First-principles data

crystal  space group  case  functional  remark  result
BaSrAgBi  #216  (111) biaxial strain, ε = +1.5%  PET-OMAD-S (machine-learned potential)  -  energy relative to the unstrained structure 2.583 meV/atom; mean biaxial stress (tension positive) 0.820 GPa
ThCr2Si2-type SrRh2As2  -  -  HSE06  -  formation energy from the elements -0.96 eV/atom
ordered Sc0.25Ga0.25Al0.5N  #65  (100) biaxial strain, ε = +2%  HSE06+BSE  -  refractive index n at 589 nm with electron-hole interaction 2.620
YHBr2  #194  -  r²SCAN+D3(BJ)  without LO-TO splitting  highest phonon wavenumber at q = 0 (without LO–TO splitting) 1125 cm⁻¹